We ran r2SCAN+U on Al5CrO12H6 (space group No. 8) (remark: the magnetic order is undecided) and found that its largest site-resolved magnetic moment is 2.39 μ_B, its magnetic polarization J is 0.18 T and its energy by which FM order is favored over the best competing order is 0.0 meV per magnetic atom.